1. Ge$_3$Si$_3$N$_8$ [P$\bar{6}$, no. 174], neutral antisite silicon on the germanium sublattice, 28-atom cell, from the pure elements: PBEsol ΔE$_f$ -2.38 eV
2. ZrTi3N4 [Pm-3m], neutral Zr vacancy, 32-atom cell, from the pure elements: PBE (remark: doubtful: it includes the strain energy of another functional's geometry) ΔE$_f$ 3.11 eV
3. Sb4Se3Te3 [P1], neutral Te-on-Sb antisite (site 2 of 4), 30-atom cell, from the pure elements: PET-OMAD-S+D3(BJ) (machine-learned potential) ΔE$_f$ 0.69 eV
4. Zr$_2$CN [P4/mmm, no. 123], neutral missing zirconium atom (next to 5 C and 1 N), 48-atom cell, from the pure elements: PBE ΔE$_f$ 7.07 eV
5. rock-salt ZrN, neutral boron in an interstitial position, 32-atom cell, N-rich: r2SCAN (remark: doubtful) ΔE$_f$ 3.62 eV
6. Mg5ZnO6 [Cmmm], neutral Mg vacancy (site 3 of 3), 24-atom cell, from the pure elements: MACE-MPA-0+D3(BJ) (machine-learned potential) ΔE$_f$ 7.50 eV
7. YInSc$_4$N$_6$ [Cmmm, no. 65], neutral antisite indium on the scandium sublattice (site 2 of 2), 24-atom cell, from the pure elements: LDA ΔE$_f$ 4.63 eV
8. Li$_2$MnF$_4$ [Cmmm, no. 65], neutral missing fluorine atom (4-fold site), 28-atom cell, from the pure elements: PBEsol ΔE$_f$ 5.51 eV